* V<sub>2</sub>Pd<sub>5</sub>Pt (I4/mmm): RPA@PBEsol (remark: doubtful: it includes the strain energy of another functional's geometry) mixing enthalpy with respect to Pm-3m VPt<sub>3</sub> and Pm-3m VPd<sub>3</sub> -30.91 meV per atom